First-principles data

- ScAl (space group Pm-3m), In_Al center, element-rich limits at μi = μi(pure element) or where a vacancy formation energy reaches zero, other compounds neglected: DFT-r2SCAN (remark: not checked against measurements) defect formation energy of dissolved In, Sc-rich chemical potentials, bulk In reference -0.88 eV, defect formation energy of dissolved In, Al-rich chemical potentials, bulk In reference 0.11 eV
- amorphous MgSiO3, one triplet O2 molecule, at one cell's lowest site, centred 2.33 Å from the nearest atom of the undisturbed glass, closest contact O to O 2.63 Å: PBE0-D3(BJ) on r2SCAN+rVV10 geometries (remark: not checked against measurements; a learned potential made the glass; the search can miss sites where the gas takes an electron or reacts) dissolution energy (referenced to the free gas, negative if favorable) 0.30 eV